Calculated properties

Task: estimate the DFT-HSE06 result for an added F atom (bonded to 1 Ga at 1.95 Å and 1 In at 2.14 Å with an angle of 144°; 3.5 Å into the amorphous InGaZnO4 from the interface) at an O vacancy with added 2 F (charge 0; 2.0 Å into the amorphous InGaZnO4 from the interface) in a stack of model 2 of an amorphous SiO₂ film on amorphous InGaZnO₄ (remark: one small model of the interface).
Answer: IAO atomic charge of fluorine in the electronic ground state -0.52 e